crystal; case; functional; remark; m_sph of the departing fragment at t = 176.8 fs [μB]; m_sph of the departing fragment at t = 222.08 fs [μB]; m_sph of the departing fragment at t = 273.07 fs [μB]; m_sph of the departing fragment at t = 337.57 fs [μB]; m_sph of the departing fragment at t = 406.41 fs [μB]
(001) surface of aminated monoclinic HfO2 with bridge-bonded NH2 (3.8 nm⁻²) and bridge-bonded OH (3.8 nm⁻²); recoil ejection of Hf(NH2) from the surface, E_kick = 14.65 eV away from the surface along its normal, on Hf(NH2) as a whole incl. bridging ligands, single run, 5 Hf-O and 1 N-Hf anchoring bonds, Hf 2.15 Å below the topmost atom, 1.06 nm² cell, 0 K, fragment tracked as kicked atoms with attached ligands, dissociated ones removed; r2SCAN molecular dynamics; may be off, as the trajectory didn't conserve energy well; 0.00; 0.00; 0.00; 0.00; 0.00